Calculated properties

Q: What does r2SCAN+rVV10 give for a surface N atom (bonded to H and Si, and to Si of the adsorbate; donating an H bond to N; level with the adsorbate-free surface's top heavy atom) beside the adsorbed product of the step N-SiH3* + H → N-SiH2* + H2 (earlier: SiH3(NiPr2) binds at N-H and loses NiPr2 as HNiPr2) on β-Si3N4(0001) with 6.0 NH2 and 6.0 NH per nm² (coverage 0.67 per nm²) (remark: the product may have lower forms)?
A: The bond length N-H is 1.02 Å, the bond length N-Si is 1.73 Å, the bond length N-Si (to the adsorbate) is 1.71 Å and the hydrogen-bond length from H to its acceptor (donated to N) is 2.01 Å.